Computed values

Calculations on TlH3F4 (R-3c) with r²SCAN yield an E<sub>f</sub> of -1.77 eV/atom.